formula  space group  theory  remark  net moment [μB/atom]
LaO(OH)  P21/m  r²SCAN  -  0.00
monoclinic La₂Pd₂S₅  P2₁/m  r2SCAN+rVV10  -  0.00
TiGe5  Cmcm  r²SCAN  -  0.00
CaAgCuCl4  Imma  r²SCAN  -  0.00
PbCu2PtO4  I4mm  r2SCAN+U  -  0.00
Zr2AlSb2  P1  r2SCAN+rVV10  the magnetic order is undecided  0.00
triclinic Ga₃AlO₃  P-1  r²SCAN  -  0.00
FePdF4  P-3  r2SCAN+U  the magnetic order is undecided  0.27